Computed values

CuSbS (Pnma) by PET-OMAD-S (machine-learned potential) -> energy of formation -0.16 eV per atom